First-principles data

GGA-PBE predicts that a 2D sheet of HfSnS2Se2 (-1% in-plane uniaxial strain perpendicular to the shortest lattice vector) has an E_strained − E_unstrained of 0.679 meV/atom and a 2D uniaxial stress σ (positive in tension) of -0.534 N/m.
MACE-MPA-0 (machine-learned potential) gives VSi3C4 [P3m1] an incompressibility of 197 GPa.
HSE06 predicts that rutile HfO2 [P42/mnm] (-1% uniaxial strain along [100]) has a calculated energy gap of 5.7 eV. In the lab, unstrained HfO2 (monoclinic, P21/c) shows a band gap of 5.7 eV.
PBE+SOC predicts that a sheet of TaW2S3Se3 (remark: doubtful) has a WF of 5.4 eV.